[HISS] Cs2AuMnBr6 in I4/mmm, (100) surface, 11.6 Å film: electron affinity χ = 5.6 eV
[HISS] SnAt₂, free-standing 2D crystal: electron affinity χ = 3.9 eV